Simulation summary

compound; case; method; min. S-Zn bond distance [Å]; distance from S to its farthest bonded Zn neighbor [Å]
bare zinc-blende ZnS(110); "surface S atom (bonded to 3 Zn; level with the surface's top heavy atom; one of 6 alike)"; r2SCAN+rVV10; 2.25; 2.31